When Zn2SeTe (#156) is calculated with GGA-PBE, the heat of formation is -0.55 eV atom⁻¹.
We ran SevenNet-l3i5 (machine-learned potential) on Na2ZnSe2 (#14) and found that its heat of formation is -0.94 eV atom⁻¹.
We ran r²SCAN on PbSnF2Cl2 (#99) and found that its heat of formation is -1.90 eV atom⁻¹.
We ran MS2 on CrMoN3F3 (#8) (remark: doubtful: it includes the strain energy of another functional's geometry) and found that its heat of formation is -0.89 eV atom⁻¹.
When Co2PdNi (#187) is calculated with LAK (remark: doubtful: it includes the strain energy of another functional's geometry), the heat of formation is 0.11 eV atom⁻¹.
When MgLu2In (Fm-3m) is calculated with MACE-MPA-0 (machine-learned potential), the heat of formation is -0.27 eV atom⁻¹.
We ran r²SCAN on TaCr2 (#227) (remark: doubtful: it includes the strain energy of another functional's geometry) and found that its heat of formation is 0.07 eV atom⁻¹. Experimentally, TaCr2 (Fd-3m) has a formation enthalpy of -27 kJ/mol (cubic, 298 K).
When GeSnSSe (#123) is calculated with MS2 (remark: doubtful: it includes the strain energy of another functional's geometry), the heat of formation is -0.22 eV atom⁻¹.
When CoPtGeSi (Pmn21) is calculated with GGA-PBEsol, the heat of formation is -0.53 eV atom⁻¹.
We ran GGA-PBEsol on InAlSb2 (#156) and found that its heat of formation is -0.07 eV atom⁻¹.
When Sc6AlN7 (#12) is calculated with SevenNet-0 (machine-learned potential), the heat of formation is -1.82 eV atom⁻¹.
We ran PBE+U on Ni6SnO8 (#9) and found that its heat of formation is -0.86 eV atom⁻¹.
When In2MnSnTe4 (#121) is calculated with LAK (remark: doubtful: it includes the strain energy of another functional's geometry), the heat of formation is -0.19 eV atom⁻¹.
When HfTiWN3 (#156) is calculated with GGA-PBE, the heat of formation is -1.09 eV atom⁻¹.
When TaNbC (#156) is calculated with GGA-PBE, the heat of formation is -0.61 eV atom⁻¹.
We ran GGA-PBEsol on GeSc2Te4 (#119) and found that its heat of formation is -0.82 eV atom⁻¹.